r2SCAN run on interstitial O near the interface of SiO₂ on the polar faces of GaN, 5.1 Å into the GaN from interface 2, the N face, (000-1), of GaN against SiO2, bonded to 4 Ga at charge +2, bonded to 3 Ga at charge -2 (remark: one site in one model; a metastable level in HSE06; the same calculation in HSE06 missed its lab check) finished: energy of the -1/-2 transition level relative to the valence-band edge of GaN = 1.67 eV
r2SCAN run on N vacancy plus H close to the interface between Al₂SiO₅ and the (0001) face of GaN, depth 1.5 Å in the GaN, Ga-polar (0001) face against Al₂SiO₅, interface 1 (remark: one site in one model; one charge is only metastable; includes a wider rearrangement of the stack; its depth differs with its charge; the same calculation in HSE06 missed its lab check) finished: energy of the -1/-2 transition level relative to the valence-band edge of GaN = 3.29 eV
r2SCAN run on C on N's site with added H near the interface of Al2O3 on GaN(0001), depth 4.1 Å in the GaN, Ga-polar (0001) face against Al₂O₃, interface 1 (remark: one site in one model; one charge is only metastable; the same calculation in HSE06 missed its lab check) finished: energy of the +1/0 transition level relative to the valence-band edge of GaN = -0.79 eV